Computed values

DFT-r2SCAN run on Ca2Rh2In7Sn (space group Pmm2, #25), mid pair finished: shortest Sn–Sn distance = 4.289 Å